{"compound": "tetragonal Sn(100)/tetragonal Mo3B2(100)", "method": "r2SCAN+rVV10", "interfacial work of separation [J/m²]": 3.38, "shortest nearest-neighbor distance across the interface [Å]": 2.70, "contact potential difference [eV]": 0.310}
{"compound": "Fm-3m Cu(110) on C2/c Bi2Se3O10(100)", "method": "r2SCAN+rVV10", "remark": "this method failed a lab check: work of separation", "interfacial work of separation [J/m²]": 0.987}
{"compound": "orthorhombic SiSe2(010)/cubic ZnSe2(110)", "method": "r2SCAN+rVV10", "interfacial work of separation [J/m²]": 0.237, "shortest nearest-neighbor distance across the interface [Å]": 3.08, "dipole potential step across the interface [eV]": -0.319}
{"compound": "cubic Na(100)/cubic ThSe(100)", "method": "r2SCAN+rVV10", "interfacial work of separation [J/m²]": 0.472, "shortest nearest-neighbor distance across the interface [Å]": 3.30, "contact potential difference [eV]": -0.0193}
{"compound": "orthorhombic Ca3AsN(001)/cubic Si(110), fit 2", "method": "r2SCAN+rVV10", "interfacial work of separation [J/m²]": 1.70, "shortest nearest-neighbor distance across the interface [Å]": 1.69, "dipole potential step across the interface [eV]": -3.19}
{"compound": "cubic BN(110)/tetragonal HfO2(100)", "method": "r2SCAN+rVV10", "interfacial work of separation [J/m²]": 2.49, "shortest nearest-neighbor distance across the interface [Å]": 1.55, "dipole potential step across the interface [eV]": 2.55}
{"compound": "tetragonal HfGeO4(001)/hexagonal CdBr2(0001) [4H polytype]", "method": "r2SCAN+rVV10", "interfacial work of separation [J/m²]": 0.257, "shortest nearest-neighbor distance across the interface [Å]": 3.27, "dipole potential step across the interface [eV]": 0.152}
{"compound": "cubic FeNi3(111)/tetragonal CuAl2(110)", "method": "r2SCAN+rVV10", "interfacial work of separation [J/m²]": 4.13, "shortest nearest-neighbor distance across the interface [Å]": 2.39, "contact potential difference [eV]": 0.733}